Calculated properties

[r²SCAN] Li2NbO6Os (space group Pc, no. 7): formation energy from the elements = -2.1 eV per atom
[r²SCAN] BaP2N4 (space group F-43m): formation energy from the elements = -0.9 eV per atom
[r²SCAN] PdS8V4 (space group I-4m2, no. 119): formation energy from the elements = -1.0 eV per atom
[r²SCAN] AgC4N3 (space group Ima2): formation energy from the elements = 0.5 eV per atom
[r2SCAN+U] MgNiFe4O8 (space group C2/m): formation energy from the elements = -1.9 eV per atom
[r²SCAN] FeO6V2 (space group P42/mnm, no. 136): formation energy from the elements = -2.3 eV per atom [expt.: FeO6V2 (phase not stated): formation enthalpy -1899 kJ/mol (298 K)]
[r2SCAN+U] Fe2Nb2O7 (space group Imm2): formation energy from the elements = -2.4 eV per atom
[r²SCAN] LaIr3Pt2 (space group P6/mmm): formation energy from the elements = -0.6 eV per atom
[GGA-PBE] La4SSbSe2 (space group I4/mmm, no. 139): formation energy from the elements = -1.8 eV per atom
[GGA-PBE] BaGd2O2F4 (space group P-3m1): formation energy from the elements = -3.8 eV per atom
[r2SCANh] I4Li2Zn (space group I-4, no. 82): formation energy from the elements = -1.1 eV per atom
[r2SCAN+rVV10] Cl5NRb2V (space group I4/mmm, no. 139): formation energy from the elements = -1.8 eV per atom
[r²SCAN] Al8Cu9La2 (space group R-3m, no. 166): formation energy from the elements = -0.4 eV per atom
[r²SCAN] C2Ni4Zr (space group P42/mnm, no. 136): formation energy from the elements = 0.0 eV per atom
[r²SCAN] CaNi6 (space group I4/mmm, no. 139): formation energy from the elements = 0.0 eV per atom
[r²SCAN] BiGaRh2 (space group P63/mmc, no. 194): formation energy from the elements = -0.4 eV per atom